Simulation summary

Task: estimate the PBEsol result for a neutral Ga vacancy in Y5Ga2Sn in Fmmm (32-atom cell, from the pure elements) (remark: doubtful: it relaxed to a cell whose proportions differ from the given one's by over 8%).
Answer: formation energy 2.48 eV

Q: What does PET-OMat-S (machine-learned potential) give for Re incorporated on the Mn sublattice (Re_{Mn}) in monoclinic V3CrMn in C2/c, No. 15 (1 in 6)?
A: The substitution energy is -0.10 eV.

Q: What does HISS give for tetragonal V2In in I4/mmm, No. 139?
A: The theoretical band gap is 0.00 eV.

Q: What does MACE-MPA-0 (machine-learned potential) give for tetragonal Sc2Co2GeSi in P4mm, No. 99?
A: The volume is 15.8 Å³ per atom.

Q: What does HSE06 give for orthorhombic Ag2ZnSiS4 in Pmn2_1, No. 31?
A: The formation energy is -0.60 eV per atom.

Task: estimate the vdW-DF-C09 result for the (10-10) surface of Y3IrAu2In3 in P-62m (6.6 Å film).
Answer: work function 2.94 eV

Task: estimate the r2SCAN result for orthorhombic MoWCl6Br2 in Imm2, No. 44 (remark: doubtful: it includes the strain energy of another functional's geometry).
Answer: formation energy -0.98 eV per atom

Task: estimate the PBEsol result for a neutral Ni antisite on the Sb site (NiSb) (5-fold site) in triclinic Ni3Sn2Sb2 in P1, No. 1 (35-atom cell).
Answer: density of states within about 0.4 eV of the Fermi level 0.489 states/eV per atom

Q: What does r2SCAN give for a neutral As vacancy (VAs) (site 4 of 4) in monoclinic ordered AlAs0.8Sb0.2 in Cm, No. 8 (50-atom cell, from the pure elements)?
A: The formation energy is 4.45 eV.

Q: What does HSE06 give for tetragonal ordered BaIn3.5Al0.5 in P-4m2, No. 115?
A: The density of states within about 0.4 eV of the Fermi level is 0.240 states/eV per atom.

Task: estimate the GAM result for Pd incorporated on the Cu sublattice (PdCu) (next to 4 Ag and 8 Cu) in monoclinic AgCu3 in C2/m, No. 12 (8.33% Pd).
Answer: density of states within about 0.4 eV of the Fermi level 0.281 states/eV per atom

Task: estimate the r2SCAN result for Nb incorporated on the Ta sublattice (NbTa) in tetragonal TaW2Mo in P4/mmm, No. 123 (1 in 8).
Answer: substitution energy 0.17 eV

Q: What does r2SCAN give for a neutral Tl vacancy (VTl) (next to 5 K, 1 Na and 6 Tl) in rhombohedral K8Na3Tl13 in R-3m, No. 166 (24-atom cell) (remark: doubtful: the average over energy may be far from the value at the Fermi level itself, and can even change the other way)?
A: The density of states within about 0.4 eV of the Fermi level is 0.385 states/eV per atom.

Q: What does PBEsol give for Ge incorporated on the In sublattice (GeIn) (4-fold site) in tetragonal In5S8 in I-4m2, No. 119 (1 in 10)?
A: The lattice constant a is 7.489 Å, the lattice constant c is 10.59 Å, the mean distance from the doped site to its 4 nearest neighbours is 2.283 Å and the change in volume per atom is -2.107 %.

Task: estimate the PBEsol result for Si incorporated on the Ge sublattice (SiGe) in monoclinic Ti5GeSb2 in C2/c, No. 15 (1 in 4).
Answer: density of states within about 0.4 eV of the Fermi level 0.871 states/eV per atom

Task: estimate the HSE06 result for Sr3Zr2RuO9 in P4/mmm.
Answer: density of states within about 0.4 eV of the Fermi level 0.105 states/eV per atom, spin polarisation near the Fermi level -91.26 % and largest spin moment on one atom 1.301 μB

Task: estimate the PBEsol result for the (11-20) surface of hexagonal Zn2WMoN4 in P-6m2, No. 187 (4.3 Å film).
Answer: surface energy 2.63 J/m²

Q: What does BEEF-vdW give for a neutral Se vacancy (VSe) (4-fold site) in orthorhombic Ca2SnSe4 in Cmmm, No. 65 (28-atom cell, from the pure elements) (remark: doubtful: it includes the strain energy of another functional's geometry)?
A: The formation energy is 1.25 eV.

Task: estimate the r²SCAN+D3(BJ) result for trigonal PtSeTe in P-3m1, No. 164.
Answer: density of states within about 0.4 eV of the Fermi level 0.330 states/eV per atom

Task: estimate the PBEsol result for orthorhombic Ba3Mg2Cd2Au4 in Imm2, No. 44.
Answer: density of states within about 0.4 eV of the Fermi level 0.534 states/eV per atom and energy of mixing from Ba3Mg4Au4 and Ba3Cd4Au4 in the Immm structure -6.645 meV/atom

Task: estimate the PBEsol result for Sb incorporated on the Hf sublattice (SbHf) (4-fold site) in monoclinic HfZrS3Te in P2/m, No. 10 (1 in 4) (remark: doubtful: it includes the strain energy of another functional's geometry).
Answer: substitution energy 4.17 eV

Task: estimate the r²SCAN+D3(BJ) result for Al incorporated on the Pt sublattice (AlPt) (next to 6 S) in trigonal Sn2Pt2S5Se3 in P3m1, No. 156 (1 in 6).
Answer: substitution energy -1.43 eV

Q: What does PBEsol give for tetragonal CaIrP in I4_1md, No. 109 (remark: without LO-TO splitting)?
A: The highest zone-center phonon is 394 cm⁻¹.

Task: estimate the MACE-MPA-0 (machine-learned potential) result for the (11-20) surface of rhombohedral NaGdSe2 in R-3m, No. 166 (4.1 Å film).
Answer: surface energy 0.60 J/m²